formula & space group & system & functional & remark & result \\
\hline
ZrAuCu & I4mm & (100) surface, 5.1 Å film & HSE06 & doubtful: it includes the strain energy of another functional's geometry & specific surface energy 1.85 J/m^2 \\
CuNiSb2 & P-3m1, No. 164 & - & r2SCAN+rVV10 & doubtful: it includes the strain energy of another functional's geometry & formation energy from the elements -0.15 eV/atom \\
ordered HfS1.25Te0.75 & Pm, No. 6 & neutral Hf self-interstitial (Hf_i), supercell size: 24 atoms, reference: pure elements & LDA & doubtful: it includes the strain energy of another functional's geometry & formation energy E_f -1.07 eV \\
CoHO2(10-10) & R-3m, No. 166 & 8.2 Å thick film & r2SCAN+rVV10 & - & workfunction 5.87 eV \\